First-principles data

formula; symmetry; system; measured; functional; remark; result
HfZr3O8; I-42m; Al_Hf defect; -; r²SCAN with HSE06 band edges; -; emission width at 300 K (electron capture at charge 0) 0.81 eV
thortveitite (scandium disilicate); C2/m; N_O defect, 4i site at (0.39, 0, 0.72); -; r²SCAN with HSE06 band edges; further charges may be stable; "unpaired electrons (charge +3) 2; unpaired electrons (charge +2) 1; unpaired electrons (charge +1) 0.00; unpaired electrons (charge 0) 1; unpaired electrons (charge -1) 0.00"
chalcopyrite-ordered InGaAs2; -; H_i defect; -; HSE06; -; "transition level above valence band (+1/0) 0.86 eV; transition level below conduction band (+1/0) 0.00 eV"
Ga2Ti7O6; C2/m; isolated Al solute atom; -; r2SCAN; "it replaces Ga; with a chemical potential of -0.45 eV for the replaced atom"; heat of solution from its element -0.20 eV
CaMg(AsO4)F; C2/c; Mn on Mg's site; -; r²SCAN with HSE06 band edges; -; emission width at 300 K (electron capture at charge +1) 0.84 eV
Mg0.733Zn0.267SiAs2; I-42d; random alloy; -; r2SCAN; -; "mean nearest neighbour distances (Mg–As) 2.60 Å; mean nearest neighbour distances (Zn–As) 2.49 Å"
Mg2HgTe3; Cc; Al_Mg defect, lattice site 4a (0 0.08 0), growth environment most favourable for its incorporation; -; r²SCAN+rVV10 with HSE06 band edges; -; formation energy with Fermi level in mid gap 0.13 eV
Sc2O; I41/amd; O and Sc on each other's sites, charge: 0; -; r2SCAN; ends as another defect, in which an exchanged atom lies far from the site that it was given; energy to exchange two nearby atoms 6.71 eV
Lu2TiO5; Pnma; neutral V_Lu defect, 4c position, (x, y, z) = (0.14, 0.25, 0.56), lutetium-rich environment; -; r2SCAN; -; defect formation energy 13.95 eV
Ge5Si11; Cm; (001) surface plane, terminated by Si over Si, Ge, Si, Si, Si, Si, Si and Si, from the bulk band edges; -; HSE06; -; ionization energy 5.02 eV
BaSixGe1−xO3 (x = 0.625); P212121; chemically disordered alloy; -; r2SCAN; -; "mixing energy 3.0 meV/atom; interaction parameter 0.064 eV per shared site; density 4.64 g/cm³; volume above Vegard's law 0.1 %"
CuPt-ordered GaAlAs2; -; Mg_Ga defect, in the growth environment that most promotes this defect; -; r²SCAN with HSE06 band edges; -; "formation energy with Fermi level at valence band top (charge 0) 1.23 eV; formation energy with Fermi level at valence band top (charge -1) 1.27 eV"
Mg3MoN3; Cmcm; -; -; r2SCAN; -; "nearest neighbours (Mo–N) 1.92 Å; nearest neighbours (Mg–N) 2.14 Å"
Zn2GeSiP4; I-4; (110) surface plane, terminated by ZnGeP2 over ZnSiP2, from the bulk band edges; -; HSE06; -; ionization energy 5.78 eV
CuGaTeSe; Cc; (11-1) surface plane, terminated by Cu over Se and, on the other side, terminated by Te over Ga; -; r²SCAN+rVV10; -; "mean surface energy 0.57 J/m²; mean tensile surface stress averaged over directions 0.2 N/m"
bulk 2H-molybdenum disulphide; -; La diffusing interstitially, +3 charge state; -; HSE06; r2SCAN's barrier changed by -0.38 eV from the smaller supercell to the larger, so it may not be converged in the cell's size; migration barrier (within the (0 0 1) plane) 1.78 eV
theta-aluminum oxide; -; (N_O + V_Al) complex; -; HSE06; "N_O–v_Al can rearrange into a lower defect; v_Al(-3) may not be converged"; binding energy (positive if they attract) (Fermi level at mid-gap) -0.48 eV
alpha-PbO2-type tin dioxide; Pbcn; Sb_Sn defect; "SnO2 (P42/mnm): defect level below the conduction band = 35 meV, or 0.035 eV (for Sb, donor); SnO2 (rutile, P42/mnm): defect level below the conduction band = 0.0275 eV (for Sb, donor, donor density 9.4e16 cm-3)"; r²SCAN with HSE06 band edges; -; "transition level above valence band (+1/0) 3.11 eV; transition level below conduction band (+1/0) 0.02 eV"
hafnon (hafnium silicate); -; (Al_Si + Y_Hf) complex; -; r2SCAN; -; transition level above valence band (-1/-2) 0.53 eV
zinc-blende ZnS; -; (V_Zn + H_i) complex; -; HSE06; -; binding energy (positive if they attract) (v_Zn(-2) + H_i(+1) → v_Zn–H_i(-1)) 2.28 eV
Zr2NiP; P21/m; (001) surface plane, terminated by Zr over P; -; r2SCAN; -; tensile surface stress averaged over directions -1.0 N/m
Ba5As4; Cmce; (100) surface plane, terminated by As over 2 Ba; -; r²SCAN+rVV10; -; surface energy 0.74 J/m2
beta-strontium imide; -; Li_Sr defect; -; r²SCAN with HSE06 band edges; further charges may be stable; "transition level above valence band (+1/-1) 0.36 eV; transition level below conduction band (+1/-1) 2.81 eV"
AgSnO(PO4); C2/c; Ag on Sn's site; -; r²SCAN with HSE06 band edges; -; "unpaired electrons (charge 0) 1; unpaired electrons (charge -1) 0.00; unpaired electrons (charge -2) 1"
PtSnTe; Pca21; As_Te defect; -; r²SCAN with HSE06 band edges; -; "transition level above valence band (0/-1) 0.00 eV; transition level below conduction band (0/-1) 0.16 eV"
ZrP2S6; P42/m; Se_S defect, 4j site at (0.18, 0.84, 0); -; HSE06; -; "transition level above valence band (+2/0) 0.11 eV; transition level below conduction band (+2/0) 2.39 eV"
HfTiCu2Sn4; P4mm; (101) surface plane, terminated by Sn over CuSn; -; r2SCAN; -; "mean surface energy 1.14 J/m²; mean tensile surface stress averaged over directions 2.4 N/m"
KAgO; I4/mmm; N on O's site; -; r²SCAN with HSE06 band edges; -; "zero phonon line (hole capture at charge -1) 2.42 eV; relaxation energy (hole capture at charge -1) 0.34 eV; mean phonon energy (hole capture at charge -1) 43 meV; lower bound on the Huang Rhys factor (hole capture at charge -1) 7.9; classical barrier to nonradiative capture (hole capture at charge -1) 3.17 eV; emission peak if radiative (hole capture at charge -1) 2.08 eV"
SnSe5; C2/m; (001) surface plane, terminated by Se over Se and Se, from the bulk band edges; -; HSE06; -; electron affinity 5.04 eV
10H-silicon carbide; P3m1; B_Si defect, 1b site (1/3, 2/3, 0.1), under the growth conditions most favorable for the defect; -; r²SCAN with HSE06 band edges; -; "formation energy with Fermi level at valence band top (charge +1) 2.87 eV; formation energy with Fermi level at valence band top (charge 0) 2.30 eV; formation energy with Fermi level at valence band top (charge -1) 2.94 eV"
Hf2N2S; Immm; Si_N defect, in the growth environment that most promotes this defect; -; r²SCAN with HSE06 band edges; further charges may be stable; formation energy with Fermi level in mid gap 4.28 eV
HoWB4; Pbam; (010) surface plane, terminated by B over B and Ho; -; r2SCAN; -; work function 4.42 eV